Computed values

PBE run on Cu5Sn [R32], wavelength: 633, thickness: 10 finished: chroma C* = 5, share of sunlight that a flat surface absorbs = 26 %, share of daylight that a film 10 nm thick passes = 32 %, width of the hyperbolic range of photon energy = 0.00 eV
r2SCAN run on Pd5SbAs [P4/mmm] finished: width of the hyperbolic range of photon energy = 0.00 eV, chroma C* = 6, lightness L* = 79, redness a* = 0.00, yellowness b* = 6, least plasma energy over polarisations = 4.65 eV
r2SCAN run on AlB2-type scandium diboride [P6/mmm] finished: magnetic moment = 0.00 μB/atom
r²SCAN+rVV10 run on AgZn2InTe4 [I-4] finished: magnetic moment = 0.00 μB/atom
r²SCAN, from the optical spectrum run on Nb4C3 [Pm-3m] finished: plasma energy of the free electrons = 4.28 eV
HSE06 run on K2ZnSbCl [P6_3/mmc] finished: volume = 31.9 Å³/atom
a calculation of effective masses (r²SCAN on HSE06's structure, without spin-orbit coupling) run on BaCa6O7 [Immm] finished: hole mass in the lightest direction = 0.26 mₑ, holes' distance to the next band at their edge = 1.05 eV, electrons' least distance to the next band, among the states near their edge = 0.30 eV, holes' least distance to the next band, among the states near their edge = 0.84 eV
r2SCAN run on V2BC [Cmcm] finished: density = 5.69 g/cm³, energy above competing phases = 44 meV/atom, cohesive energy = 6.51 eV/atom, states at Fermi level = 0.49 per eV per atom